compound	space group	system	theory	remark	vacuum work function [eV]
IrRh4	-	slab cut parallel to the (110) plane, about 8 Å thick ({210} on the underlying cubic axes), with Pt for the outermost Rh	PBEsol+SOC	-	5.12
MgRhNiIn	F-43m	(110) surface, 8.8 Å film	r²SCAN+rVV10	-	4.45
tin sesquiselenide	No. 164	nanosheet, 2 layers	MS0	-	4.95
CoNi2	-	slab cut parallel to the (001) plane, about 10 Å thick	AM05	-	4.44
(001)-oriented Mn6Co5Pt surface	No. 71	6.1 Å film	HSE06	-	4.00
(100)-oriented ordered Hf0.8Ti0.2N surface	No. 87	3.5 Å film	HSE06	-	2.54
(001)-oriented BaCuGa2 surface	No. 63	10.6 Å film	SOGGA	-	3.51
(110)-oriented BaLa2Zn3 surface	No. 123	5.3 Å film	r²SCAN+SOC	-	2.76
(10-10)-oriented Hf6Sb2As surface	No. 189	12.9 Å film	r2SCAN	-	4.01
(101)-oriented tetragonal triuranium silicide surface	-	4.8 Å film	HSE06	-	3.58
Sc4PdZnGa2	-	slab cut parallel to the (11-20) plane, about 9 Å thick ({110} on the underlying cubic axes), with Al for the outermost Ga	r2SCAN	-	3.64
MgSc2B6	P6/mmm	(10-10) surface, 9.3 Å film	vdW-DF-cx	-	3.90
(110)-oriented Co2Pt2Cu surface	No. 44	8.5 Å film	HSE06	doubtful: the run may have ended in a false, metastable or unconverged electronic or spin state	4.92
(001)-oriented La3Pt2Si4 surface	No. 12	8.3 Å film	HSE06	-	3.57
Cu3Sn	-	slab cut parallel to the (111) plane, about 9 Å thick, with Al for the outermost Sn	HSE06	doubtful: this k-mesh is coarse for a metal	4.62
(100)-oriented BaZnAlSi2 surface	No. 119	6.7 Å film	PBEsol+D3(BJ)	doubtful	3.48
MnCo4Al5	P4/mmm	(110) surface, 4.0 Å film	HISS	doubtful	4.30
(101)-oriented ordered SrMg0.8Zn0.2 surface	No. 123	4.0 Å film	r2SCAN	-	2.87
(110)-oriented Ag4CuZn5 surface	No. 123	8.4 Å film	HSE06	-	4.39
TiNb2Ga2	P4/mbm	(100) surface, 13.6 Å film	r²SCAN+SOC	-	3.90
(10-10)-oriented HfV2B6 surface	No. 191	18.2 Å film	PBEsol	-	5.38
KRhTe2	P-3m1	(10-10) surface, 7.1 Å film	r2SCAN	-	4.22
Mn4AuC2As	P-6m2	(11-20) surface, 4.4 Å film	r2SCAN	-	4.66
(11-20)-oriented scandium antimonide surface	No. 194	10.2 Å film	r²SCAN+SOC	-	4.33